Calculations on monoclinic FeCoPd4Ni10 [C2/m, monoclinic] (uniaxial strain ε = -1% along [010]) with PBEsol yield a magnetic moment per atom of 0.7 μB/atom.
Calculations on monoclinic C2H12F6N6Ti [C2/m, monoclinic] (at 4 gigapascals) with HSE06+D3(BJ) yield a calculated smallest direct gap of 4.088 eV.